First-principles data

SiO2 (P6222), +1.6% uniaxial strain along [0001], other dimensions held by GLLB-SC (remark: doubtful) -> directionally averaged hole effective mass (harmonic mean) 3.941 m_0